First-principles data

According to PBE, the (100) surface of alpha-cristobalite GeO2 (space group P41212) (10.0 Å film) has an electron affinity of 5.38 eV.

According to PBEsol, the (1 1 0) surface plane of cubic diamond (carbon) (H-capped slab of thickness 5.0 Å) has an electron affinity of 1.13 eV.

According to HSE06@PBE, the (11-20) surface plane of ferroelectric lithium tantalate (space group R3c) (10.4 Å thin film) has an electron affinity of 2.57 eV.

At the HSEsol level, a 2D sheet of GaSb3Se4Te2 (remark: doubtful) shows an electron affinity of 4.71 eV.